Simulation summary

Al(CH3)2 on the Al/Sc-terminated Al3Sc(111) surface at an initial Sc adatom coverage of 10.3 nm⁻² (lateral cell area: 1.16 nm²) was studied in optB88-vdW//rev-vdW-DF2 (remark: the same calculation in rev-vdW-DF2 missed its lab check on clean surfaces), where its formation energy (against Al(s), CH4(g) and H2(g)) equals -0.49 eV and its change in adsorption energy from the clean surface (positive if weaker) equals -0.64 eV. the reaction MoH2Cp2* → MoH2(cyclo[CCHCHCHCH])(Cp)* + H* on Mo(321) precovered with 10.8 H per nm² (lateral cell area: 1.67 nm²) was studied in rev-vdW-DF2 (remark: this method missed its lab check on clean surfaces' barriers), where its energy of the transition state relative to the gas-phase reactant equals -2.77 eV and its energy of the transition state less that on the clean surface, both relative to the gas equals 1.40 eV. Within DFT-PBEsol, diffusion of the interstitial H in bulk WC-type TaN (remark: not checked against measurements) is found to have a migration barrier of 1.67 eV. a single Ni adatom on Ir(111) under 3% of biaxial compression was studied in DFT-PBEsol (remark: not checked against measurements), where its hopping diffusion barrier in the easiest direction equals 0.213 eV. Within DFT-HSE06, an oxygen-site vacancy next to substitutional fluorine on the oxygen site in alpha-quartz GeO2 [P3121] (charge 0, spin 1/2, about C1 symmetry, nucleus: O with 2 Ge at 1.74 to 1.78 Å, 4.13 Å from the atom with the most spin) (remark: this charge is never the stable one) is found to have a principal ¹⁷O hyperfine value (smallest in size) of -45.8 MHz, a principal ¹⁷O hyperfine value (middle in size) of -46.6 MHz, a principal ¹⁷O hyperfine value (largest in size) of -82.3 MHz and a core-polarization part of the isotropic ¹⁷O hyperfine coupling of 8.64 MHz. a shorted capacitor of polar (Pca21) HfO2 (001) between Ti-ended TiN(111) electrodes (8 cation planes thick, rock-salt TiN strained to fit the film, abrupt single-domain model, polarization counted from cubic fluorite, with 1 O added for each outermost cation at its top interface, polarized toward the top interface) was studied in RPBE on r2SCAN+rVV10 geometries (remark: the same calculation in HSE06 missed its lab check), where its electron barrier (interface that the polarization points away from) equals 1.02 eV, its electron barrier (interface that the polarization points toward) equals 0.81 eV, its hole barrier (interface that the polarization points away from) equals 3.54 eV and its hole barrier (interface that the polarization points toward) equals 3.75 eV. The band of the torsion of OH bonded to Si (one mode per cell) at the reacting site after the step Zn-O-H* + Hf(NMe2)4 → Zn-O-Hf(NMe2)3* + HNMe2 (earlier: ZnMe2 binds at O-H and loses Me as CH4, then H2O replaces the grafted group's Me with OH, releasing CH4) on α-cristobalite SiO2(101) with 4.9 single silanols per nm² (1.6 nm² cell) was studied in r2SCAN+rVV10 (remark: not checked against measurements; the product may have lower forms), where its infrared intensity (per cell, field normal to the surface) equals 17 km/mol. An ordered substitutional alloy with S occupying 1/16 of the Si sites in Si [Fd-3m] (neutral Si15S supercell, space group R3m, uniaxial tension along [111], all other stress components relaxed) was studied in RPBE (remark: the cell distorts with no load, and only one orientation of that was followed; a metastable form, as the cell has a lower one with no load), where its true tensile stress (at 1% tensile strain) equals 1.37 GPa, its true tensile stress (at 2.5% tensile strain) equals 3.34 GPa, its true tensile stress (at 5% tensile strain) equals 6.39 GPa and its true tensile stress (at 7.5% tensile strain) equals 9.07 GPa. an O vacancy near the interface of amorphous Al2O3 on monolayer MoS2 (at a depth of 1.5 Å in amorphous Al2O3 from interface 1, 3-fold coordinated by Al) was studied in HSE06+D3(BJ) (remark: one site in one model; one charge is only metastable; a charge may be bound only by the small cell; this method missed its lab check), where its transition level above valence band of monolayer MoS2 (+1/0) equals 2.23 eV, its transition level below conduction band of monolayer MoS2 (+1/0) equals -0.11 eV, its transition level above valence band of amorphous Al2O3 (+1/0) equals 2.84 eV and its transition level below conduction band of amorphous Al2O3 (+1/0) equals 2.60 eV. An O atom (neighbours Zn at 1.96 Å (which has 3 O), Zn at 2.01 Å (4 O), In at 2.21 Å (5 O), In at 2.23 Å (5 O); 3.14 Å from the defect) at an O vacancy with one H 3.5 Å away (charge 0; as H on metal; the missing O was bonded to 1 Ga and 3 Zn; the metals nearest to the vacant site are Zn at 1.6 Å, Zn at 2.0 Å, Zn at 2.0 Å, Zn at 2.2 Å and Zn at 3.2 Å) in amorphous In-Ga-Zn oxide (In:Ga:Zn = 2:1:3) was studied in DFT-r2SCAN (remark: a learned potential made the glass; this form is never the stable one in HSE06), where its net s spin on the atom (in its PAW sphere) equals 0.005 electrons and its net p spin on the atom (in its PAW sphere) equals 0.047 electrons. Substitutional molybdenum on the zirconium site in monoclinic ZrO2 (charge -1, spin 3/2, about C1 symmetry, nucleus: O with 3 Zr at 2.09 to 2.16 Å, 2.73 Å from the atom with the most spin) was studied in DFT-HSE06, where its net p spin on the atom (in its PAW sphere) equals 0.022 electrons. an unsupported 2-cation-layer (010) slab cleaved from ferroelectric o-Hf0.5Zr0.5O2 (Pca21) (bare faces, alternately stacked Hf and Zr planes, polar direction parallel to c) was studied in one-shot HSE06 on r2SCAN+rVV10 orbitals and geometries (remark: not checked against measurements; it may have no barrier to the lower form; only metastable), where its surface energy (mean of both faces) equals 1.66 J/m2. Bi on Mg's site in MgAl2O4 spinel [Fd-3m] was studied in DD-RSH-CAM, where its distance from the Bi atom to its nearest neighbour, O (charge +3) equals 1.94 Å, its displacement of the Bi atom from the lattice site (charge +3) equals 0.01 Å, its distance from the Bi atom to its nearest neighbour, O (charge +2) equals 2.04 Å, its displacement of the Bi atom from the lattice site (charge +2) equals 0.01 Å, its distance from the Bi atom to its nearest neighbour, O (charge +1) equals 2.12 Å and its displacement of the Bi atom from the lattice site (charge +1) equals 0.00 Å. Within r2SCAN+rVV10, an O vacancy near the interface of SiO2 on the polar faces of GaN (1.1 Å into the amorphous SiO2 from interface 2, the N face, (000-1), of GaN against SiO2, total charge 0, reaction: Si-Si + H2 → Si-H + H-Si) (remark: one path at one site in one model; not checked against measurements) is found to have an energy of the initial state relative to the neutral site alone and H2 in the gas of -0.11 eV, an energy of the transition state relative to the neutral site alone and H2 in the gas of 2.34 eV and an energy of the final state relative to the neutral site alone and H2 in the gas of 0.56 eV. Within PBEsol on r2SCAN+rVV10 geometries, perovskite-phase KTaO3 with Na occupying 4 of the K sites in 8 formula units (Pmm2 structure, single quasi-random cell, no applied stress, pseudo-cubic axes a, b, c from shortest to longest) (remark: this method missed its lab check; functionals give different space groups) is found to have an optical permittivity along a of 5.35, an optical permittivity along b of 5.34 and an optical permittivity along c of 5.35. An O atom (neighbours Ga at 1.86 Å (which has 4 O), Ga at 1.93 Å (4 O), Ga at 1.97 Å (4 O); 1.86 Å from the defect) at an O vacancy (charge +2; the missing O was bonded to 2 Ga and 1 Zn; nearest metals Ga at 2.0 Å, Ga at 2.4 Å, Zn at 2.7 Å, Ga at 3.5 Å and Ga at 3.7 Å) in a-Ga-Zn-O (cation ratio Ga:Zn = 1:1) (convolved with a 1 eV broadening function, energies calibrated on the observed peak of ZnO) was studied in r2SCAN with half a core hole (remark: such values missed their lab check; a learned potential made the glass), where its onset of the O K-edge absorption (where the cross-section reaches 0.25 Mb) equals 532.41 eV, its centroid of the O K-edge absorption (over 528 to 548 eV) equals 539.11 eV, its peak energy of the O K-edge absorption (1st of 3 peaks) equals 533.7 eV, its peak energy of the O K-edge absorption (2nd of 3 peaks) equals 538.6 eV and its peak energy of the O K-edge absorption (3rd of 3 peaks) equals 544.8 eV. Within r2SCAN+rVV10 + transition-state theory with a kT/h prefactor, an O vacancy near the interface of SiO2 on strain-relaxed Si0.25Ge0.75(001) (5.4 Å into the amorphous SiO2 from interface 1, total charge 0, reaction: Si-Si + H2 → Si-H + H-Si) (remark: one path at one site in one model; may include a change elsewhere in the stack; not checked against measurements) is found to have a log10 of the zero-point-corrected forward rate per second (at 125 °C) of -14.4, a log10 of the zero-point-corrected forward rate per second (at 400 °C) of -3.0, a log10 of the zero-point-corrected reverse rate per second (at 125 °C) of -26.0 and a log10 of the zero-point-corrected reverse rate per second (at 400 °C) of -9.9. An In atom (bonded to 6 O; 3.66 Å from the defect) at an O vacancy with one H 3.3 Å away (charge -1; as H on metal; the missing O was bonded to 3 In; the metals nearest to the vacant site are In at 1.4 Å, In at 1.9 Å, In at 2.3 Å, In at 3.1 Å and In at 3.8 Å) in amorphous In2O3 (a-In2O3) was studied in HSE06 on r2SCAN geometries (remark: such values missed their lab check, which had only other elements; a learned potential made the glass; metals trap two of the electrons, and in HSE06 such forms are almost never as stable as charge +1; the sign means little, as η is near 1), where its quadrupole coupling C_Q of ¹¹⁵In equals 123 MHz. Within DFT-r2SCAN, substitutional beryllium on the silicon site next to substitutional boron on the silicon site in 4H-SiC (4H polytype, charge -1, C1 symmetry, local vibrational mode: the highest of 3, mainly a stretch of C-B) (remark: may lie within the host's longitudinal optical band) is found to have a harmonic wavenumber of 976 cm-1 and a harmonic wavenumber (¹⁰B in place of ¹¹B at the defect's B) of 998 cm-1. Ge on Al's site next to Mg on Al's site in α-Al2O3 [R-3c] (charge -1, spin 1/2, about C3 symmetry, nucleus: O with 4 Al at 1.83 to 2.00 Å, 4.22 Å from the atom with the most spin, mean of 3 alike) was studied in DFT-HSE06 (remark: this charge is never the stable one), where its net p spin on the atom (in its PAW sphere) equals 0.003 electrons. Within ωB97M-V//ωB97X-D3(BJ), the protonolysis reaction RhCl(PF3)2 + (CH3)2NNH2 → Rh(CH3N(CH3)NH)(PF3)2 + HCl in the gas phase is found to have a Eckart tunneling factor at the highest transition state (100 °C) of 1, a Eckart tunneling factor at the highest transition state (200 °C) of 1, a Eckart tunneling factor at the highest transition state (300 °C) of 1 and a Eckart tunneling factor at the highest transition state (400 °C) of 1. gaseous Rh(acac)2 (name: bis(acetylacetonato)rhodium) was studied in G0W0@ωB97X-D3(BJ)//ωB97X-D3(BJ) (remark: not checked against measurements), where its binding energy of occupied level 1 (counted from the highest, with levels of like energy grouped) equals 7.8 eV, its binding energy of occupied level 2 (counted from the highest, with levels of like energy grouped) equals 8.2 eV, its binding energy of occupied level 3 (counted from the highest, with levels of like energy grouped) equals 8.7 eV, its binding energy of occupied level 4 (counted from the highest, with levels of like energy grouped) equals 8.7 eV, its binding energy of occupied level 5 (counted from the highest, with levels of like energy grouped) equals 9.3 eV and its binding energy of occupied level 6 (counted from the highest, with levels of like energy grouped) equals 9.4 eV. A surface O atom (bonded to 3 Zn, and to Si of the adsorbate; 0.1 Å below the adsorbate-free surface's top heavy atom) beside reacted Si2H6 (split into H4Si2 (on O and Zn) and 2 × H (on Zn)) on unfunctionalized (10-10) face of ZnO in the wurtzite structure (areal coverage of 0.75 per square nanometer) was studied in HSE06 ΔSCF on r2SCAN+rVV10 geometries (remark: its lab check passed, but had no case like this; other products may be lower), where its core-level O 1s binding energy (from the vacuum level of the adsorbate-free surface, calibrated to one measured line) equals 536.47 eV and its core-level O 1s binding-energy shift (relative to the substrate's own line) equals 1.10 eV. Within LAK on r2SCAN geometries, a Ga atom (bonded to 5 O; 3.79 Å from the defect) at interstitial H (charge +1; as a hydroxyl; nearest metals Ga at 2.3 Å, Ga at 2.3 Å, Ga at 2.5 Å, Ga at 2.5 Å and Ga at 3.1 Å) in amorphous Ga2O3 (a-Ga2O3) (remark: such values missed their lab check; a learned potential made the glass) is found to have a quadrupole coupling C_Q of ⁷¹Ga of 7.9 MHz. Within r2SCAN+rVV10, yttrium and phosphorus co-doped HfO2, antipolar orthorhombic phase (Pbca), at 6.25% and 6.25% of cation sites, respectively (zero pressure, one Hf28Y2P2O64 SQS) is found to have an effective coordination number of Y of 6.3, a mean bond length of Y of 2.263 Å, an effective coordination number of Hf of 6.5, a mean bond length of Hf of 2.124 Å, an effective coordination number of P of 4.0 and a mean bond length of P of 1.558 Å. Within PBE0-D4//rev-vdW-DF2, gaseous In2(C4H7O3)2(Me)4 in the saturated vapor over solid In2(C4H7O3)2(Me)4 (C4H7O3 has SMILES COC(=O)C(C)[O-]) (molecular crystal, space group P21) (remark: the same calculation in rev-vdW-DF2 missed its lab check on differences between like compounds; melting and decomposition are ignored; this method overstates metal-organics' vapor pressures, on average over tenfold) is found to have a mole fraction (at the temperature where the vapor pressure is 1 Torr) of 1. Si-doped polar orthorhombic Hf0.25Zr0.75O2 (Pca2₁) with Si on 3.12% of cation sites (zero pressure, one Zr24Hf7SiO64 SQS) was studied in r2SCAN+rVV10, where its effective coordination number of O equals 3.3 and its mean bond length of O equals 2.116 Å. Zr on Y's site in cubic Y2O3 [Ia-3] (on the Y site with 6 O neighbours at a mean 2.28 Å, net spin 1 μB at charge 0 and 0 μB at charge -1, in a metastable form at charge 0) was studied in HISS (remark: such barriers missed their lab check, and real ones can be far lower), where its classical capture barrier from the configuration-coordinate curves (electron capture at charge 0) equals 0.11 eV and its Marcus capture barrier (electron capture at charge 0) equals 0.11 eV. Al(CH3)3I* + Cu* → Al(CH3)2I* + Cu(CH3)* on η2-CuAl(001) (axes b < c < a) with mixed Al/Cu termination was studied in optB88-vdW//rev-vdW-DF2 (remark: the same calculation in rev-vdW-DF2 missed its lab check; the barrier may be too low, as DFT didn't follow the whole path), where its activation barrier from the separately adsorbed reactants equals 0.49 eV. perovskite SrZrO3 with 1 Zn for Zr and 2 Ta for Zr in 8 formula units (lowest arrangement found, stress-free, space group P-1, pseudocubic axes a ≤ b ≤ c) was studied in r2SCAN+rVV10 (remark: not checked against measurements), where its lattice constant a equals 4.053 Å, its lattice constant b equals 4.063 Å, its lattice constant c equals 4.070 Å, its volume per formula unit equals 67.02 Å³, its mean bond angle at the anions that join octahedra equals 158.2 degrees and its largest deviation of a cell angle from 90° equals 0.2 degrees. The O atom (of those within 4 Å) whose 1s level changes most at an O vacancy (charge 0) in amorphous multicomponent oxide with In, Ga and Zn cations in a mole ratio of 4:1:1 was studied in DFT-r2SCAN (remark: such values missed their lab check; a learned potential made the glass; some sites may ionize in a larger cell; some sites aren't minima in HSE06; some sites include a lasting rearrangement of the glass), where its size of the quadrupole coupling C_Q of ¹⁷O (mean over 25 sites) equals 3.58 MHz, its size of the quadrupole coupling C_Q of ¹⁷O (lowest of 25 sites) equals 0.96 MHz, its size of the quadrupole coupling C_Q of ¹⁷O (highest of 25 sites) equals 5.97 MHz, its scatter (1σ) of the size of the quadrupole coupling C_Q of ¹⁷O (over 25 sites) equals 1.44 MHz, its size of the quadrupole coupling C_Q of ¹⁷O (mean over the 4 sites where it's bonded to 2 In and 1 Ga) equals 4.46 MHz and its size of the quadrupole coupling C_Q of ¹⁷O (mean over the 3 sites where it's bonded to 2 In and 1 Zn) equals 5.19 MHz. Within r2SCAN+rVV10, a parallel-plate capacitor of wurtzite-type Al0.67Sc0.33N(0001) with both Al(111) plates grounded (8 cation planes thick, ordered alloy with zigzag chains of the rarer cation, fcc Al strained to fit the film, abrupt single-domain model, polarized from bottom to top, with one N vacancy in the layer of cation plane 2 from the bottom, one per 55 Å², neutral cell, planes counted from the interface that the polarization points away from) (remark: not checked against measurements; an electrode reconstructed) is found to have an out-of-plane polar cation-anion offset in cation plane 7 of 0.51 Å and an out-of-plane polar cation-anion offset in cation plane 8 of 0.56 Å.